DFT results

When the (102) facet of orthorhombic Co2 Rh1 [Pnma] is calculated with r²SCAN, the E<sub>surf</sub> is 2.30 J m⁻². We ran r²SCAN+rVV10 on cubic O8 Si1 Sn6 [F-43m] and found that its volumetric mass density is 5.30 g/cm3 and its atomization energy per atom is 4.94 eV atom⁻¹.